DFT results

At the RPBE on rescaled rev-vdW-DF2 geometries level, In substituting for one N atom 0.8 Å below the N-terminated (10$\bar{1}$1) surface of TaN in the ε phase (In moves off-site on relaxation) (remark: the same calculation in rev-vdW-DF2 missed its lab check on pure metals) shows an E$_{sub}$(In_N) with μ_In = E(InH$_3$, g) − 3/2 E(H$_2$) and μ_N = E(NH$_3$, g) − 3/2 E(H$_2$) of -0.60 eV.